Computed values

Calculations on a free-standing (001) slab of tetragonal (P42/nmc) Hf0.5Zr0.5O2 with 2 cation layers (indexed on a 3.6 × 3.6 × 5.2 Å cell, Hf and Zr in alternate planes, with 2 H2O taken up on each face per 26 Å² cell) with r²SCAN on r²SCAN+rVV10 geometries (remark: the same calculation in r2SCAN+rVV10 missed its lab check; it may have no barrier to the lower form; only metastable) yield a surface energy (mean of both faces, relative to the crystal and free H2O at 0 K) of -0.02 J/m². Calculations on a free-standing (110) slab of tetragonal (P42/nmc) HfO2 with 6 cation layers (indexed on a 3.6 × 3.6 × 5.2 Å cell, with 2 × (O added as a peroxide) on each face per 26 Å² cell) with r²SCAN+rVV10 (remark: not checked against measurements; it may have no barrier to the lower form; only metastable) yield a surface energy (mean of both faces, relative to the crystal and free O2 at 0 K) of 2.02 J/m², an energy relative to the bulk monoclinic (P21/c) phase and free O2 at 0 K of 673.3 meV per cation, an energy above the lowest structure found for this film of 46 meV per cation and a magnitude of the difference between its faces' vacuum levels of 0.01 eV.